Computed values

| compound | symmetry | system | method | remark | result |
|---|---|---|---|---|---|
| MgF2 | P42/mnm | rutile-type structure, uniaxial tension along [001], other stresses relaxed | DFT-PBEsol | - | true stress at 15% tensile strain 17.2 GPa; true stress at 17.5% tensile strain 18.7 GPa |
| Co | P63/mmc | under a constant hydrostatic pressure of 4 GPa, in tension along [0001], other stresses relaxed, stress and strain counted from the hydrostatic state | RPBE | past the first instability in PBEsol | true stress at 12.5% tensile strain 29.2 GPa; true stress at 15% tensile strain 31.9 GPa; true stress at 17.5% tensile strain 33.8 GPa; true stress at 20% tensile strain 35.0 GPa; true stress at 22.5% tensile strain 35.8 GPa; true stress at 25% tensile strain 36.1 GPa |
| Ge3N4 | P63/m | isostructural with β-Si3N4, [2-1-10] tensile strain under uniaxial stress conditions | DFT (r2SCAN) | - | true stress at 15% tensile strain 33.6 GPa; true stress at 17.5% tensile strain 37.1 GPa; true stress at 18.8% tensile strain 38.4 GPa; true stress at 19.4% tensile strain 38.6 GPa |
| KTaO3 | Pm-3m | cubic perovskite phase, loaded in tension along [111] under uniaxial-stress conditions | RPBE | past the first instability in r2SCAN | true stress at 45% tensile strain 63.6 GPa; true stress at 47.5% tensile strain 63.8 GPa; true stress at 50% tensile strain 63.7 GPa; true stress at 52.5% tensile strain 63.2 GPa; true stress at 55% tensile strain 62.5 GPa |
| Cu | Fm-3m | ordered alloy with La on 1 of 16 Cu sites, neutral Cu15La cell of symmetry Im-3m, in tension along [110], other stresses relaxed | DFT (r2SCAN) | so low a stress is rough, and there may be a later peak | true stress at 1% tensile strain 0.58 GPa; true stress at 2.5% tensile strain 1.16 GPa; true stress at 3.8% tensile strain 1.44 GPa; true stress at 4.4% tensile strain 1.49 GPa; true stress at 5% tensile strain 1.48 GPa; true stress at 5.6% tensile strain 1.47 GPa |
| NbC | Fm-3m | in tension along [110], other stresses relaxed | DFT-PBEsol | past the first instability in r2SCAN | true stress at 10% tensile strain 37.3 GPa; true stress at 12.5% tensile strain 42.9 GPa; true stress at 15% tensile strain 46.6 GPa; true stress at 17.5% tensile strain 48.5 GPa; true stress at 20% tensile strain 49.8 GPa; true stress at 22.5% tensile strain 51.7 GPa |
| IrSi | Pnma | MnP-type phase, cell edges b < a < c, stretched along [100] with zero transverse and shear stresses | DFT-PBEsol | - | true stress at 1% tensile strain 3.54 GPa; true stress at 2.5% tensile strain 8.37 GPa; true stress at 3.1% tensile strain 10.2 GPa; true stress at 3.8% tensile strain 11.8 GPa; true stress at 4.3% tensile strain 12.7 GPa; true stress at 4.6% tensile strain 12.7 GPa |
| HfSi2 | Cmcm | C49 structure, axes c < a < b, in tension along [001], other stresses relaxed | DFT-PBEsol | - | true stress at 1% tensile strain 2.34 GPa; true stress at 2.5% tensile strain 5.67 GPa; true stress at 5% tensile strain 10.2 GPa; true stress at 7.5% tensile strain 13.6 GPa; true stress at 10% tensile strain 16.5 GPa |
| SiC | P63mc | WZ, [2-1-10] tension, other σ_ij = 0 | DFT (r2SCAN) | - | true stress at 1% tensile strain 4.98 GPa; true stress at 2.5% tensile strain 12.0 GPa; true stress at 5% tensile strain 22.5 GPa; true stress at 7.5% tensile strain 31.6 GPa; true stress at 10% tensile strain 39.3 GPa; true stress at 12.5% tensile strain 45.7 GPa |
| CuBe | Pm-3m | under [110] uniaxial tensile stress | RPBE | past the first instability in r2SCAN | true stress at 7.5% tensile strain 13.2 GPa; true stress at 10% tensile strain 16.8 GPa; true stress at 12.5% tensile strain 19.8 GPa; true stress at 15% tensile strain 22.4 GPa; true stress at 17.5% tensile strain 24.4 GPa; true stress at 20% tensile strain 25.7 GPa |
| Ru | Fm-3m | in uniaxial strain normal to (110), lateral lattice held | RPBE | - | true stress at 1.2% tensile strain 6.34 GPa; true stress at 3% tensile strain 14.6 GPa |
| BAs | F-43m | under [221] uniaxial tensile stress | DFT (r2SCAN) | - | true stress at 15% tensile strain 29.0 GPa; true stress at 17.5% tensile strain 28.6 GPa; true stress at 20% tensile strain 24.1 GPa |
| RhAl | Pm-3m | under [111] uniaxial tensile stress | RPBE | - | true stress at 15% tensile strain 17.9 GPa |
| Al3Sc | Pm-3m | L12 structure, tension along [111] at a constant negative pressure of −2 GPa, other stresses relaxed, stress and strain taken relative to the hydrostatic state | DFT-PBEsol | - | true stress at 1% tensile strain 1.66 GPa; true stress at 2.5% tensile strain 3.88 GPa; true stress at 5% tensile strain 6.93 GPa; true stress at 7.5% tensile strain 9.33 GPa; true stress at 10% tensile strain 11.3 GPa; true stress at 12.5% tensile strain 12.7 GPa |
| NbAl3 | I4/mmm | TiAl3-type (D022) structure, pulled in tension along [100] under a constant hydrostatic tension of 2 GPa, other stresses allowed to relax, stress and strain zeroed at the hydrostatic state | RPBE | - | true stress at 1% tensile strain 1.92 GPa; true stress at 2.5% tensile strain 4.72 GPa; true stress at 5% tensile strain 9.09 GPa; true stress at 7.5% tensile strain 13.0 GPa; true stress at 10% tensile strain 16.3 GPa; true stress at 12.5% tensile strain 18.8 GPa |
| CdTe | F-43m | in tension along [210], other stresses relaxed | DFT-PBEsol | - | true stress at 1% tensile strain 0.33 GPa; true stress at 2.5% tensile strain 0.82 GPa; true stress at 5% tensile strain 1.67 GPa; true stress at 7.5% tensile strain 2.52 GPa; true stress at 10% tensile strain 3.32 GPa; true stress at 12.5% tensile strain 4.06 GPa |
| ZrS2 | P-3m1 | 1T phase, [0001] uniaxial tensile loading, remaining stresses relaxed to zero | rev-vdW-DF2 | - | true stress at 1% tensile strain 0.35 GPa; true stress at 2.5% tensile strain 0.77 GPa; true stress at 5% tensile strain 1.25 GPa; true stress at 7.5% tensile strain 1.50 GPa; true stress at 8.8% tensile strain 1.57 GPa; true stress at 10% tensile strain 1.62 GPa |
| NbN | Fm-3m | [111] tensile test at a constant confining pressure of 8 GPa, other stresses relaxed, stress and strain measured from the hydrostatically compressed state | RPBE | in r2SCAN the structure is unstable, or nearly so, even before it's strained | true stress at 30% tensile strain 69.5 GPa; true stress at 32.5% tensile strain 75.7 GPa; true stress at 35% tensile strain 81.6 GPa; true stress at 37.5% tensile strain 86.8 GPa; true stress at 40% tensile strain 91.2 GPa; true stress at 42.5% tensile strain 94.7 GPa |
| NiSi2 | Fm-3m | fluorite structure, uniaxial tension along [100], all other stress components relaxed | DFT (r2SCAN) | - | true stress at 1% tensile strain 0.90 GPa; true stress at 2.5% tensile strain 2.30 GPa; true stress at 5% tensile strain 4.55 GPa; true stress at 7.5% tensile strain 7.23 GPa; true stress at 10% tensile strain 9.84 GPa; true stress at 12.5% tensile strain 12.0 GPa |
| NiSi | Pnma | MnP-type, b < a < c, uniaxial strain perpendicular to (010), transverse lattice vectors fixed | RPBE | not well converged with the k-mesh, so an early peak may not be real; past the first instability in r2SCAN | true stress at 33% tensile strain 30.8 GPa; true stress at 33.8% tensile strain 30.8 GPa; true stress at 34.5% tensile strain 30.7 GPa; true stress at 35.2% tensile strain 30.6 GPa; true stress at 35.6% tensile strain 30.5 GPa; true stress at 36% tensile strain 30.5 GPa |
| W | Im-3m | ordered alloy with S substituting for 1 of 16 W atoms, neutral W15S supercell, space group P4mm, uniaxial tension along [100], all other stress components relaxed | RPBE | the cell distorts with no load, and only one orientation of that was followed | true stress at 1% tensile strain 3.10 GPa; true stress at 2.5% tensile strain 7.35 GPa; true stress at 5% tensile strain 13.3 GPa; true stress at 7.5% tensile strain 17.8 GPa; true stress at 8.8% tensile strain 19.2 GPa; true stress at 10% tensile strain 20.1 GPa |